Computed values

interstitial O near the interface of amorphous Al2O3 on amorphous InGa3Zn2O8 (0.2 Å into the amorphous InGa3Zn2O8 from interface 1, bonded to 1 O at charge +2, bonded to 2 Ga + 2 Zn at charge -2) was studied in TASK (remark: one site in one model; the defect moves or rebonds away from this site; its depth differs with its charge; the same calculation in HSE06 missed its lab check), where its effective correlation energy U (negative for negative-U behavior), charge state -1 equals 0.46 eV.
the Ga vacancy (V_Ga) near the Al2O3/Ga-terminated GaAs(001) interface (distance into GaAs from interface 1 of 0.8 Å, interface 1 being the upper (001) face of GaAs with cation termination, against Al2O3, neighbours 2 As + 2 O) was studied in r2SCAN (remark: one site in one model; the same calculation in HSE06 missed its lab check), where its effective correlation energy U (negative for negative-U behavior), charge state -1 equals 1.28 eV and its effective correlation energy U (negative for negative-U behavior), charge state -2 equals 0.13 eV.
the near-interface Si_C centre for SiO2 on the polar faces of 4H-SiC, interface model 3 (4H-SiC(000-1) C face against SiO2, interface 2, 3.0 Å into the 4H-SiC, 4 Si nearest neighbours) was studied in r2SCAN (remark: one site in one model; the same calculation in HSE06 missed its lab check), where its effective correlation energy U (negative for negative-U behavior), charge state 0 equals 2.53 eV.
Within HSE06, interstitial H near the interface of SiO2 on Si0.75Ge0.25(110) strained to Si (4.3 Å into the amorphous SiO2 from interface 1, bonded to 1 Si at charge +1, bonded to 1 Si at charge -1) (remark: one site in one model; its rebonding leaves an atom further out short of a bond; this method missed its lab check) is found to have an effective correlation energy U (negative for negative-U behavior), charge state 0 of -2.24 eV.
oxygen interstitial (O_i) in low-density amorphous InGaZnO4, density 5.53 g/cc (at a site where it rests at charge 0 as a peroxide ion, with O bonded to Zn at 2.00 Å, In at 2.16 Å, and O bonded to Zn at 2.06 Å, Zn at 2.11 Å, In at 2.28 Å) was studied in HISS (remark: a learned potential made the glass; not checked against measurements, and a related check on crystals missed; a single hole may be bound too weakly; one site in one model; includes a lasting rearrangement of the glass), where its effective correlation energy U equals -0.98 eV.
interstitial O near the interface of amorphous Al2O3 on amorphous InGaZnO4 (5.0 Å into the amorphous Al2O3 from interface 2, bonded to 1 O at charge +2, bonded to 3 Al at charge -2) was studied in HISS (remark: one site in one model; not converged with the cell's size; its depth differs with its charge; the same calculation in HSE06 missed its lab check), where its effective correlation energy U (negative for negative-U behavior), charge state +1 equals -0.09 eV, its effective correlation energy U (negative for negative-U behavior), charge state 0 equals 1.80 eV and its effective correlation energy U (negative for negative-U behavior), charge state -1 equals -0.78 eV.
Within HSE06, Ga vacancy near the pseudomorphic Al0.5Ga0.5N/GaN(0001) interface (interface 2: N-polar GaN(000-1) in contact with Al0.5Ga0.5N, site 3.5 Å into Al0.5Ga0.5N with 4 N neighbours) (remark: one site in one model; the defect moves or rebonds away from this site; this method missed its lab check) is found to have an effective correlation energy U (negative for negative-U behavior), charge state +3 of 0.98 eV.
a Ga vacancy near the interface between SiO2 and GaN(1-100) (6.3 Å from interface 1 on the GaN side, site with 4 N neighbors) was studied in HSE06 (remark: one site in one model; this method missed its lab check), where its effective correlation energy U (negative for negative-U behavior), charge state -1 equals 0.41 eV and its effective correlation energy U (negative for negative-U behavior), charge state -2 equals 0.51 eV.